When the gas-phase reaction Mo(NtBu)2H(NMe2) → Mo(NtBu)2 + HNMe2 is calculated with transition-state theory on CCSD(T)//PBE0-D3(BJ) (remark: not checked against measurements; the saddle lies below the separated products; a ground state's spin is unsure; the products need a change of spin), the log10[k∞(200 °C)/s⁻¹] is -11.7, the log10[k∞(300 °C)/s⁻¹] is -6.3 and the log10[k∞(400 °C)/s⁻¹] is -2.5.

We ran transition-state theory on r2SCAN-D4//PBE0-D3(BJ) on the gas-phase reaction Zr(NEt2)4 → ZrH(NEt2)3 + EtN=CHMe (remark: not checked against measurements; the saddle lies below the separated products) and found that its log10[k∞(200 °C)/s⁻¹] is -4.9, its log10[k∞(300 °C)/s⁻¹] is -1.7 and its log10[k∞(400 °C)/s⁻¹] is 0.5.

When the gas-phase reaction AsEt3 → AsHEt2 + C2H4 is calculated with transition-state theory on PBE0-D3(BJ) (remark: not checked against measurements), the log10[k∞(200 °C)/s⁻¹] is -15.5, the log10[k∞(300 °C)/s⁻¹] is -10.4 and the log10[k∞(400 °C)/s⁻¹] is -6.7.

We ran transition-state theory on ωB97M-V//PBE0-D3(BJ) on the gas-phase reaction TeH(SH) → Te + H2S (remark: not checked against measurements; the products need a change of spin) and found that its log10[k∞(200 °C)/s⁻¹] is -2.8, its log10[k∞(300 °C)/s⁻¹] is 0.0 and its log10[k∞(400 °C)/s⁻¹] is 1.9.

When the gas-phase reaction GeH3(OtBu) → GeH3(OH) + Me2C=CH2 is calculated with transition-state theory on CCSD(T)//PBE0-D3(BJ) (remark: not checked against measurements), the log10[k∞(200 °C)/s⁻¹] is -13.6, the log10[k∞(300 °C)/s⁻¹] is -8.8 and the log10[k∞(400 °C)/s⁻¹] is -5.4.

We ran transition-state theory on ωB97M(2)//PBE0-D3(BJ) on the gas-phase reaction Zr(vinyl)(OMe)3 → ZrH(OMe)3 + C2H2 (remark: not checked against measurements) and found that its log10[k∞(200 °C)/s⁻¹] is -8.2, its log10[k∞(300 °C)/s⁻¹] is -4.4 and its log10[k∞(400 °C)/s⁻¹] is -1.7.

We ran transition-state theory on r2SCAN-D4//PBE0-D3(BJ) on the gas-phase reaction SbH2(NEtMe) → SbH3 + MeN=CHMe (remark: not checked against measurements) and found that its log10[k∞(200 °C)/s⁻¹] is -13.3, its log10[k∞(300 °C)/s⁻¹] is -8.6 and its log10[k∞(400 °C)/s⁻¹] is -5.3.

We ran transition-state theory on ωB97M-V//PBE0-D3(BJ) on the gas-phase reaction Ba(OEt)2 → Ba(OH)(OEt) + C2H4 (remark: not checked against measurements) and found that its log10[k∞(200 °C)/s⁻¹] is -14.0, its log10[k∞(300 °C)/s⁻¹] is -9.1 and its log10[k∞(400 °C)/s⁻¹] is -5.7.

When the gas-phase reaction S(OiPr)2 → SH(OiPr) + Me2CO is calculated with transition-state theory on ωB97M-V//PBE0-D3(BJ) (remark: not checked against measurements), the log10[k∞(200 °C)/s⁻¹] is -11.9, the log10[k∞(300 °C)/s⁻¹] is -7.4 and the log10[k∞(400 °C)/s⁻¹] is -4.2.

When the gas-phase reaction BiH2(NEtMe) → BiH3 + MeN=CHMe is calculated with transition-state theory on r2SCAN-D4//PBE0-D3(BJ) (remark: not checked against measurements), the log10[k∞(200 °C)/s⁻¹] is -12.4, the log10[k∞(300 °C)/s⁻¹] is -7.9 and the log10[k∞(400 °C)/s⁻¹] is -4.7.

When the gas-phase reaction B(OiPr)3 → B(OH)(OiPr)2 + propene is calculated with transition-state theory on r2SCAN-D4//PBE0-D3(BJ) (remark: not checked against measurements), the log10[k∞(200 °C)/s⁻¹] is -12.5, the log10[k∞(300 °C)/s⁻¹] is -7.8 and the log10[k∞(400 °C)/s⁻¹] is -4.6.

We ran transition-state theory on ωB97M-V on the gas-phase reaction AlH2(vinyl) → AlH + C2H4 (remark: not checked against measurements) and found that its log10[k∞(200 °C)/s⁻¹] is -17.9, its log10[k∞(300 °C)/s⁻¹] is -12.5 and its log10[k∞(400 °C)/s⁻¹] is -8.6.

When the gas-phase reaction BH2(OiPr) → BH + iPrOH is calculated with transition-state theory on ωB97M-V//PBE0-D3(BJ) (remark: not checked against measurements; the saddle lies below the separated products), the log10[k∞(200 °C)/s⁻¹] is -37.2, the log10[k∞(300 °C)/s⁻¹] is -27.6 and the log10[k∞(400 °C)/s⁻¹] is -21.4.

We ran transition-state theory on PBE0-D3(BJ) on the gas-phase reaction Si(NHtBu)(NMe2)3 → Si(NH2)(NMe2)3 + Me2C=CH2 (remark: not checked against measurements) and found that its log10[k∞(200 °C)/s⁻¹] is -18.5, its log10[k∞(300 °C)/s⁻¹] is -13.0 and its log10[k∞(400 °C)/s⁻¹] is -9.0.

When the gas-phase reaction Te(OtBu)2 → Te(OH)(OtBu) + Me2C=CH2 is calculated with transition-state theory on CCSD(T)//PBE0-D3(BJ) (remark: not checked against measurements), the log10[k∞(200 °C)/s⁻¹] is -10.9, the log10[k∞(300 °C)/s⁻¹] is -6.5 and the log10[k∞(400 °C)/s⁻¹] is -3.4.

We ran transition-state theory on r2SCAN-D4//PBE0-D3(BJ) on the gas-phase reaction SiH2(NEt2)2 → SiH2(NHEt)(NEt2) + C2H4 (remark: not checked against measurements) and found that its log10[k∞(200 °C)/s⁻¹] is -18.0, its log10[k∞(300 °C)/s⁻¹] is -12.5 and its log10[k∞(400 °C)/s⁻¹] is -8.7.

When the gas-phase reaction SiH3(NHiPr) → SiH2 + iPrNH2 is calculated with transition-state theory on r2SCAN-D4//PBE0-D3(BJ) (remark: not checked against measurements; the saddle lies below the separated products), the log10[k∞(200 °C)/s⁻¹] is -16.7, the log10[k∞(300 °C)/s⁻¹] is -11.4 and the log10[k∞(400 °C)/s⁻¹] is -7.8.

When the gas-phase reaction GeH3F → GeH2 + HF is calculated with transition-state theory on PBE0-D3(BJ) (remark: not checked against measurements), the log10[k∞(200 °C)/s⁻¹] is -13.3, the log10[k∞(300 °C)/s⁻¹] is -8.5 and the log10[k∞(400 °C)/s⁻¹] is -5.1.

When the gas-phase reaction SnH3(NHtBu) → SnH2 + tBuNH2 is calculated with transition-state theory on PBE0-D3(BJ) (remark: not checked against measurements), the log10[k∞(200 °C)/s⁻¹] is -7.1, the log10[k∞(300 °C)/s⁻¹] is -3.6 and the log10[k∞(400 °C)/s⁻¹] is -1.0.

We ran transition-state theory on ωB97M(2)//ωB97M-V on the gas-phase reaction BMe2Et → BHMe2 + C2H4 (remark: not checked against measurements) and found that its log10[k∞(200 °C)/s⁻¹] is -4.8, its log10[k∞(300 °C)/s⁻¹] is -1.8 and its log10[k∞(400 °C)/s⁻¹] is 0.3.

When the gas-phase reaction SiMe3(OEt) → SiHMe3 + MeCHO is calculated with transition-state theory on r2SCAN-D4//PBE0-D3(BJ) (remark: not checked against measurements), the log10[k∞(200 °C)/s⁻¹] is -18.5, the log10[k∞(300 °C)/s⁻¹] is -12.9 and the log10[k∞(400 °C)/s⁻¹] is -9.0.

When the gas-phase reaction Hf(NMe2)3(NEt2) → Hf(NHEt)(NMe2)3 + C2H4 is calculated with transition-state theory on PBE0-D3(BJ) (remark: not checked against measurements), the log10[k∞(200 °C)/s⁻¹] is -16.6, the log10[k∞(300 °C)/s⁻¹] is -11.4 and the log10[k∞(400 °C)/s⁻¹] is -7.7.

When the gas-phase reaction W(OiPr)6 → WH(OiPr)5 + Me2CO is calculated with transition-state theory on ωB97M-V//PBE0-D3(BJ) (remark: not checked against measurements), the log10[k∞(200 °C)/s⁻¹] is -10.3, the log10[k∞(300 °C)/s⁻¹] is -6.0 and the log10[k∞(400 °C)/s⁻¹] is -3.0.

We ran transition-state theory on PBE0-D3(BJ) on the gas-phase reaction Zr(vinyl)(NMe2)3 → ZrH(NMe2)3 + C2H2 (remark: not checked against measurements; the saddle lies below the separated products) and found that its log10[k∞(200 °C)/s⁻¹] is -8.5, its log10[k∞(300 °C)/s⁻¹] is -4.7 and its log10[k∞(400 °C)/s⁻¹] is -2.0.